- orthorhombic copper germanate, Pb-for-Ge substitution, on 1 of 8 sublattice sites: DFT (LDA) (remark: not the ground state; doubtful: it includes the strain energy of another functional's geometry) energy of substitution 3.06 eV
- KCu2TaSe4 in Pm, no. 6, neutral Cu-on-Ta antisite, relative to the pure elements, supercell of 32 atoms: DFT-r2SCAN defect formation energy 4.68 eV
- Ti5Ga3 in C2/c, no. 15, neutral Ga vacancy (next to 2 Ga and 8 Ti), 32-atom cell, Ga-rich growth conditions: MACE-MPA-0 (machine-learned potential) defect formation energy 2.42 eV
- LiSnS2 in R-3m, (11-20) surface, 9.4 Å film: r2SCAN+SOC D(E) averaged from about 0.2 eV below to about 0.2 eV above E_F 0.169 states/eV per atom
- ordered Mg0.2Hg0.8Se0.2Te0.8(100) in Imm2, no. 44, 4.6 Å thin film: AM05 ionization potential (IP) 5.20 eV
- CaCoF4 in I41/a: DFT-r2SCAN magnetic moment 0.50 Bohr magnetons per atom
- HfZr2S4Se2 in P-3m1, no. 164, neutral S-on-Se antisite, relative to the pure elements, supercell of 36 atoms: mBEEF (remark: doubtful: it includes the strain energy of another functional's geometry) defect formation energy -0.49 eV
- BaFeSi3, (100)-oriented film, thickness t ≈ 8 Å (ordered-cell indices), Ni substitution at the outermost Fe sites: DFT-HSE06 D(E) averaged from about 0.2 eV below to about 0.2 eV above E_F 0.378 states/eV per atom